rhombohedral MgSc2SiO6 (space group No. 146) / vdW-DF-C09 (remark: doubtful: it includes the strain energy of another functional's geometry) / formation energy -3.49 eV/atom